Crystal  Symmetry  Method  Net magnetic moment [μB/atom]
MgSc3NOF12  R3m  r2SCAN+rVV10  0.0
NaSc2PS2  R-3m  r2SCAN+rVV10  0.0
Ca11Bi2O11 (calcium bismuth oxide)  Pmna  rev-vdW-DF2  0.0
ZnNiPt2O4 (zinc nickel platinum oxide)  F222  r2SCAN+U  0.0